Simulation summary

Sr2MgPd4Sb3 (space group P-4m2), +2.4% biaxial strain in the (100) plane
functional: r2SCAN meta-GGA
lattice parameter c: 11.08 Å
theoretical density: 7.010 g/cm^3
avg. NN distance rNN: 2.832 Å
shortest bond length from Pd to its first coordination sphere: 2.666 Å
longest Pd bond length in the first coordination shell: 2.746 Å
lattice strain perpendicular to the (100) planes: -1.925 %

Mg5NiIn (space group P4/mmm)
functional: GGA-PBEsol
calculated VBM–CBM gap: 0.00 eV